Formula  Space group  Case  Functional  Result
Hf2TiInN  P4/mmm  neutral antisite Hf on the Ti sublattice (Hf_Ti), 30-atom supercell, referenced to the pure elements  r²SCAN+SOC  formation energy 0.58 eV
AgCu9  Pmmm  (110) face, thickness t = 6.3 Å  WC  WF 4.75 eV
Y2Au2Pb  P4_2/mnm  -  GGA-PBEsol  V/N 23.2 Å^3/atom
Zr4WZn3  P4/mmm  Al dopant on a Zn site (Al_Zn) (next to 1 W, 5 Zn and 8 Zr), 1 of 12 replaced  r²SCAN  mean density of states in a window of roughly ±0.4 eV centred on EF 0.639 states/eV per atom